At the HISS level, oxygen vacancy near the interface of (0001)-oriented GaN with HfO2 (3.3 Å into amorphous HfO2 from interface 1 (Ga face, (0001), of GaN), site bonded to 4 Hf) (remark: one site in one model; one charge is only metastable; the defect moves or rebonds away from this site; a lower structure may be missing; the same calculation in HSE06 missed its lab check) shows an ε(+2/+1) − E_VBM, GaN of 6.24 eV.
At the HSE level, Ga on Si's site near the interface of Si3N4 on the polar faces of GaN (2.6 Å into the amorphous Si3N4 from interface 1, the Ga face, (0001), of GaN against Si3N4, at a site bonded to 4 N) (remark: one site in one model; the glass itself may hold the carrier; the defect moves or rebonds away from this site; this method missed its lab check) shows an ε(0/-1) − E_VBM, GaN of 0.82 eV, an energy from the 0/-1 defect transition level up to the GaN CBM of 2.39 eV, a trap energy ET − EV for the 0/-1 transition, with respect to the a-Si3N4 valence band of 0.37 eV and an energy from the 0/-1 transition level up to the amorphous Si3N4 CBM of 4.08 eV.
According to HISS, an N vacancy with added 2 H near the interface of pseudomorphic Al0.25Ga0.75N on GaN(0001) (1.6 Å into the GaN from interface 1, the Ga face, (0001), of GaN against Al0.25Ga0.75N) (remark: one site in one model; a metastable level in HSE06; the passivant doesn't stay bonded at the defect; its depth differs with its charge; the same calculation in HSE06 missed its lab check) has an ε(+3/+2) − E_VBM, GaN of 2.72 eV.
According to r²SCAN, an O vacancy with added H near the interface of SiO2 on the polar faces of GaN (1.4 Å into the amorphous SiO2 from interface 2, the N face, (000-1), of GaN against SiO2) (remark: one site in one model; one charge is only metastable; the passivant doesn't stay bonded at the defect; its depth differs with its charge; the same calculation in HSE06 missed its lab check) has an ε(+1/-1) − E_VBM, GaN of 2.99 eV.